Crystal; Space group; System; Theory; Theoretical bandgap energy [eV]
(110) tetragonal TaCu surface; P4/nmm, No. 129; 7.9 Å thin film; AM05; 0.00